tetragonal Pt$_{2}$Pd$_{3}$ (I4/mmm)
functional: EAM (force field)
Voigt–Reuss–Hill shear modulus: 62.22 GPa
isotropic Young's modulus in the Voigt–Reuss–Hill (VRH) scheme: 172.5 GPa
stiffness matrix element C11: 355.9 GPa
stiffness matrix element C12: 184.7 GPa
stiffness matrix element C13: 225.2 GPa
stiffness matrix element C33: 299.1 GPa

cubic LiVRuSi (F-43m), cell parameters taken from LiTaRuSi
functional: PBEsol
Voigt–Reuss–Hill shear modulus: 75.00 GPa
isotropic Young's modulus in the Voigt–Reuss–Hill (VRH) scheme: 186.9 GPa
stiffness matrix element C11: 186.5 GPa
stiffness matrix element C12: 90.63 GPa
stiffness matrix element C44: 101.3 GPa